[HSE06 hybrid DFT] GaVO4 (I-4), at 6 GPa (remark: doubtful: two programs disagree under PBEsol): calculated band gap = 4.93 eV
[MVS] tetragonal ordered Ba0.25Ca0.75Te (P4/mmm, No. 123): me* = 0.38 mₑ
[MACE-MPA-0 (machine-learned potential)] rhombohedral InBiTe2 (R3m, No. 160): bulk modulus B0 = 26 GPa
[HSE06 hybrid DFT] KGdTe2 (R-3m), +1.6% uniaxial strain along [0001], other dimensions held: magnetic moment per atom = 1.75 μB/atom